- Cs4PtCN2 [C2/m]: r²SCAN formation energy from the elements -0.39 eV per atom
- NaB2CO5 [#1]: r²SCAN electronic contribution to the dielectric constant from r2SCAN 2.00
- HfRaBr6 [#148]: r²SCAN+rVV10 average volume per atom 35.3 Å^3/atom
- NiTa4P [#97]: r²SCAN average volume per atom 15.4 Å^3/atom